Q: What does r2SCAN give for ZnTe (zinc telluride) (F-43m) (pure shear stress on the (111) plane in the [1-10] direction)?
A: The elastic strain energy per atom at a shear strain of 21% is 71.2 meV atom⁻¹, the elastic strain energy per atom at a shear strain of 24.5% is 93.9 meV atom⁻¹, the elastic strain energy per atom at a shear strain of 28% is 118.4 meV atom⁻¹, the elastic strain energy per atom at a shear strain of 31.5% is 144.3 meV atom⁻¹, the elastic strain energy per atom at a shear strain of 35% is 171.2 meV atom⁻¹ and the elastic strain energy per atom at a shear strain of 38.5% is 198.6 meV atom⁻¹.

Q: What does r2SCAN give for ScN (scandium(III) nitride) (Fm-3m) (under [100] uniaxial tensile stress) (remark: past the first instability in r2SCAN)?
A: The E_strain at tensile strain ε = 5% is 26.4 meV atom⁻¹, the E_strain at tensile strain ε = 7.5% is 53.9 meV atom⁻¹, the E_strain at tensile strain ε = 10% is 87.1 meV atom⁻¹, the E_strain at tensile strain ε = 12.5% is 124.1 meV atom⁻¹, the E_strain at tensile strain ε = 15% is 163.2 meV atom⁻¹ and the E_strain at tensile strain ε = 17.5% is 203.5 meV atom⁻¹.

Task: estimate the r2SCAN result for an ordered alloy formed by replacing 1 out of every 16 W atoms with Pb in W (wolfram) (Im-3m) (neutral W15Pb supercell, space group Pm-3m, uniaxial tension along [100], transverse stresses relaxed).
Answer: E_strain at tensile strain ε = 15% 232.4 meV atom⁻¹, E_strain at tensile strain ε = 17.5% 284.4 meV atom⁻¹, E_strain at tensile strain ε = 18.8% 310.2 meV atom⁻¹ and E_strain at tensile strain ε = 20% 334.8 meV atom⁻¹

Task: estimate the r2SCAN result for Al3Ru2 (I4/mmm) (Os2Al3-type phase, under pure shear stress on (010) along [100]) (remark: past the first instability in r2SCAN).
Answer: elastic strain energy per atom at a shear strain of 24.5% 304.0 meV atom⁻¹, elastic strain energy per atom at a shear strain of 28% 384.9 meV atom⁻¹, elastic strain energy per atom at a shear strain of 31.5% 470.8 meV atom⁻¹, elastic strain energy per atom at a shear strain of 32.4% 495.1 meV atom⁻¹, elastic strain energy per atom at a shear strain of 33.2% 515.4 meV atom⁻¹ and elastic strain energy per atom at a shear strain of 34.1% 538.3 meV atom⁻¹

Task: estimate the r2SCAN result for PtSi (platinum monosilicide) (Pnma) (MnP prototype, b < a < c setting, pure shear stress on (010) along [100], other strains free to relax) (remark: in r2SCAN the structure is unstable, or nearly so, even before it's strained; the structure may change to another form before the highest stress).
Answer: elastic strain energy per atom at a shear strain of 30.6% 122.6 meV atom⁻¹, elastic strain energy per atom at a shear strain of 31.5% 127.1 meV atom⁻¹, elastic strain energy per atom at a shear strain of 35% 147.4 meV atom⁻¹, elastic strain energy per atom at a shear strain of 38.5% 170.8 meV atom⁻¹ and elastic strain energy per atom at a shear strain of 42% 197.1 meV atom⁻¹

Q: What does r2SCAN give for TaAl3 (tantalum trialuminide) (I4/mmm) (D0₂₂ structure, equibiaxial tension in (110), normal direction relaxed)?
A: The stored elastic energy when biaxially strained by 0.8% is 2.2 meV atom⁻¹, the stored elastic energy when biaxially strained by 2% is 13.5 meV atom⁻¹, the stored elastic energy when biaxially strained by 4% is 51.1 meV atom⁻¹, the stored elastic energy when biaxially strained by 6% is 108.6 meV atom⁻¹, the stored elastic energy when biaxially strained by 8% is 182.5 meV atom⁻¹ and the stored elastic energy when biaxially strained by 10% is 269.3 meV atom⁻¹.

Task: estimate the r2SCAN result for SrF2 (strontium difluoride) (Fm-3m) (cubic fluorite, shear plane (001), shear direction [100], all other σij = 0) (remark: past the first instability in r2SCAN).
Answer: elastic strain energy per atom at a shear strain of 49% 352.8 meV atom⁻¹

Q: What does r2SCAN give for Al3Sc (scandium trialuminide) (Pm-3m) (L12, (110)[1-10] shear, remaining stress components relaxed to zero)?
A: The elastic strain energy per atom at a shear strain of 1.4% is 0.9 meV atom⁻¹, the elastic strain energy per atom at a shear strain of 3.5% is 5.4 meV atom⁻¹, the elastic strain energy per atom at a shear strain of 7% is 21.0 meV atom⁻¹, the elastic strain energy per atom at a shear strain of 10.5% is 45.6 meV atom⁻¹, the elastic strain energy per atom at a shear strain of 14% is 77.5 meV atom⁻¹ and the elastic strain energy per atom at a shear strain of 17.5% is 114.4 meV atom⁻¹.

Q: What does r2SCAN give for SiC (F-43m) (in tension along [211], other stresses relaxed)?
A: The E_strain at tensile strain ε = 1% is 1.6 meV atom⁻¹, the E_strain at tensile strain ε = 2.5% is 9.6 meV atom⁻¹, the E_strain at tensile strain ε = 5% is 37.3 meV atom⁻¹, the E_strain at tensile strain ε = 7.5% is 81.0 meV atom⁻¹, the E_strain at tensile strain ε = 10% is 138.5 meV atom⁻¹ and the E_strain at tensile strain ε = 12.5% is 207.1 meV atom⁻¹.

Task: estimate the r2SCAN result for an ordered alloy formed by replacing 1 out of every 16 Ge atoms with Zn in Ge (germanium) (Fd-3m) (neutral Ge15Zn supercell, space group F-43m, uniaxial tension along [111], all other stress components relaxed).
Answer: E_strain at tensile strain ε = 1% 0.9 meV atom⁻¹, E_strain at tensile strain ε = 2.5% 5.1 meV atom⁻¹, E_strain at tensile strain ε = 5% 19.0 meV atom⁻¹, E_strain at tensile strain ε = 7.5% 41.3 meV atom⁻¹, E_strain at tensile strain ε = 10% 71.6 meV atom⁻¹ and E_strain at tensile strain ε = 12.5% 109.0 meV atom⁻¹

Q: What does r2SCAN give for HfO2 (Pca21) (polar orthorhombic structure, axes b < c < a, in shear on (001) along [100], other stresses relaxed) (remark: past the peak, where the crystal may have given way)?
A: The elastic strain energy per atom at a shear strain of 7.9% is 18.8 meV atom⁻¹.

Q: What does r2SCAN give for BN (boron nitride) (P63mc) (wurtzite phase, under uniaxial tensile stress in the [2-1-10] direction)?
A: The E_strain at tensile strain ε = 1% is 1.7 meV atom⁻¹, the E_strain at tensile strain ε = 2.5% is 10.3 meV atom⁻¹, the E_strain at tensile strain ε = 5% is 38.9 meV atom⁻¹, the E_strain at tensile strain ε = 7.5% is 82.7 meV atom⁻¹, the E_strain at tensile strain ε = 10% is 138.7 meV atom⁻¹ and the E_strain at tensile strain ε = 12.5% is 204.3 meV atom⁻¹.

Task: estimate the r2SCAN result for CeO2 (cerium(IV) oxide) (Fm-3m) (cubic fluorite, shear plane (001), shear direction [100], all other σij = 0) (remark: past the first instability in r2SCAN).
Answer: elastic strain energy per atom at a shear strain of 49% 460.3 meV atom⁻¹

Task: estimate the r2SCAN result for ZnO (zinc monoxide) (P63mc) (wurtzite, equibiaxial tensile strain in the (11-20) plane, out-of-plane stress relaxed).
Answer: stored elastic energy when biaxially strained by 12% 226.0 meV atom⁻¹, stored elastic energy when biaxially strained by 13% 263.0 meV atom⁻¹, stored elastic energy when biaxially strained by 13.5% 280.6 meV atom⁻¹, stored elastic energy when biaxially strained by 14% 301.2 meV atom⁻¹, stored elastic energy when biaxially strained by 14.2% 310.7 meV atom⁻¹ and stored elastic energy when biaxially strained by 14.5% 319.6 meV atom⁻¹

Q: What does r2SCAN give for LiF (lithium fluoride) (Fm-3m) (pure shear stress on the (110) plane in the [1-10] direction)?
A: The elastic strain energy per atom at a shear strain of 1.4% is 0.2 meV atom⁻¹, the elastic strain energy per atom at a shear strain of 3.5% is 1.4 meV atom⁻¹, the elastic strain energy per atom at a shear strain of 7% is 5.7 meV atom⁻¹ and the elastic strain energy per atom at a shear strain of 10.5% is 12.4 meV atom⁻¹.